First-principles data

* interstitial H near the interface of nitrided SiO2 on Si(110), 9.4 Å into the Si from interface 1, bonded to 2 Si at charge +1, bonded to 1 Si at charge -1: HSE06 (remark: one site in one model; a metastable level; this method missed its lab check) ε(+1/0) − E_VBM, Si 0.92 eV, distance of the (+1/0) trap level below E_C of Si 0.21 eV, E_t − E_v (+1/0), a-SiO2 4.39 eV, (+1/0) charge transition level below the CBM of amorphous SiO2 3.08 eV